Computed values

Compound, Space group, System, measured, Theory, Result
orthorhombic CaAg2SiSe4, "I222, No. 23", "(100) surface, 3.5 Å film", -, r²SCAN, surface energy 0.24 J/m2
orthorhombic SrSnO3, "Imma, No. 74", "Ti dopant on a Sr site, 1 in 8", "undoped SrSnO3 (perovskite, Pnma): optical gap = 4.06 eV", optB88-vdW, calculated widest gap near the Fermi level 0.940 eV; calculated gap between filled and empty levels 0.451 eV